First-principles data

[HISS] O vacancy in the vicinity of the a-InGaZnO4/a-Al2O3 interface, 6.6 Å from interface 2 on the amorphous InGaZnO4 side (remark: one site in one model; the glass itself may hold the carrier; includes a wider rearrangement of the stack; a lower structure may be missing; the same calculation in HSE06 missed its lab check): transition level above valence band of amorphous InGaZnO4 (+2/0) = 3.01 eV
[HISS] O vacancy in the vicinity of the a-InGaZnO4/a-SiO2 interface, site with 2 Si and 1 Zn neighbors in amorphous SiO2, 1.6 Å away from interface 1 (remark: one site in one model; one charge is only metastable; the same calculation in HSE06 missed its lab check): transition level above valence band of amorphous InGaZnO4 (+2/0) = 3.79 eV